Calculated properties

Within PBEsol, a (010) slab of HfN3RuTi [Imm2, no. 44] (4.1 Å film) is found to have a WF of 3.74 eV.

A (100) slab of SeTe [C2, no. 5] (5.6 Å film) was studied in MS2, where its WF equals 5.49 eV.